Computed values

crystal; space group; system; method; remark; result
tetragonal Ag₂CuSbSe₄; I4̄2m; -; r2SCAN+rVV10; -; magnetic moment 0.00 μB per atom
hexagonal Th₇Ni₃; P6₃mc; -; DFT (r2SCAN); -; magnetic moment 0.00 μB per atom
tetragonal Ca₂ThMoO₄(AsO₄)(PO₄); I4₁md; (100) surface; DFT (r2SCAN); -; surface energy 0.56 J/m²
Rb2TiO3; C2/m; -; DD-r2SCANH with spin-orbit coupling; -; excess of the least direct gap over the band gap by DD-r2SCANH 0.14 eV
triclinic Zn₃₀SiTe₂₉; P1; -; DFT (r2SCAN); the magnetic order is undecided; "largest atomic moment 0.16 μB; magnetisation 0.01 T; size of the spin polarisation at Fermi level 21 %"
tetragonal Ag₂BiCu₄O₈; I4/mmm; -; DFT (r2SCAN); -; formation energy -0.62 eV per atom
orthorhombic Ba₂MoO₅; Pna2₁; -; hybrid DFT (HSE06); -; theoretical least direct gap 4.20 eV
tetragonal Ba₃SnTe₅; I4/mcm; -; r2SCAN+rVV10; -; bulk modulus 28 GPa
NiCrP2S6; P21; -; r2SCAN+rVV10; -; volume 19.0 Å³ per atom
orthorhombic La₂FeB₁₀(001); Pbam; -; DFT (r2SCAN); -; surface energy 2.40 J/m²
hexagonal Ti₅Sn₂N₄; P6̄m2; -; DFT (r2SCAN); -; bulk modulus 164 GPa
Ga2Si2O7; C2/c; -; DFT (r2SCAN); -; magnetic moment 0.00 μB per atom